Task: estimate the DFT-r2SCAN result for ScMgGaSn (Pmmm).
Answer: width of hyperbolic range 0.00 eV and mean interband ε2 from 800 to 2500 nm 29

Task: estimate the DFT-r2SCAN result for Ba2Rh2In3 (C2/m).
Answer: field gradient Vzz (Ba) -12.4 ×10²¹ V/m², field gradient's asymmetry (Ba) 0.31, quadrupole coupling size (Ba) 70.9 MHz, highest NQR line (Ba) 36.0 MHz, field gradient Vzz (Rh) 8.67 ×10²¹ V/m² and field gradient's asymmetry (Rh) 0.88

Q: What does r2SCAN+rVV10 give for C7H10FN3O3S (P-1)?
A: The field gradient Vzz (S) is -1.32 ×10²¹ V/m², the field gradient's asymmetry (S) is 0.36, the quadrupole coupling size (S) is 2.22 MHz, the highest NQR line (S) is 1.13 MHz, the field gradient Vzz (F) is 27.5 ×10²¹ V/m² and the field gradient's asymmetry (F) is 0.18.

Q: What does r2SCAN+rVV10 give for RhPtBi6 (C2/m)?
A: The mean Bader charge (Rh) is -0.57 e, the mean Bader charge (Pt) is -0.85 e and the mean Bader charge (Bi) is 0.24 e.

Q: What does DFT-r2SCAN give for LaZrCu2 (P4/mmm)?
A: The field gradient Vzz (La) is -19.8 ×10²¹ V/m², the field gradient's asymmetry (La) is 0.00, the quadrupole coupling size (La) is 98.7 MHz, the highest NQR line (La) is 21.2 MHz, the field gradient Vzz (Zr) is 7.65 ×10²¹ V/m² and the field gradient's asymmetry (Zr) is 0.00.

Task: estimate the DFT-r2SCAN result for NiRuIr (Ama2).
Answer: electrons per atom (filled shells, Ni 3d) 8.8, band centre from the Fermi level (filled shells, Ni 3d) -2.14 eV, electrons per atom (filled shells, Ru 4d) 7.2, band centre from the Fermi level (filled shells, Ru 4d) -3.51 eV, electrons per atom (filled shells, Ir 5d) 7.8 and band centre from the Fermi level (filled shells, Ir 5d) -4.08 eV

Task: estimate the DFT-r2SCAN result for Pd2CuAu6 (C2/m).
Answer: electrons per atom (filled shells, Pd 4d) 9.4, band centre from the Fermi level (filled shells, Pd 4d) -2.16 eV, electrons per atom (filled shells, Cu 3d) 9.8, band centre from the Fermi level (filled shells, Cu 3d) -2.26 eV, electrons per atom (filled shells, Au 5d) 9.7 and band centre from the Fermi level (filled shells, Au 5d) -4.29 eV

Q: What does DFT-r2SCAN give for YPd2In2 (P2_1/m)?
A: The absorption of a small sphere in water (400 to 700 nm) is 17 μm²/μm³ and the absorption of a small sphere in water (700 to 1350 nm) is 5.5 μm²/μm³.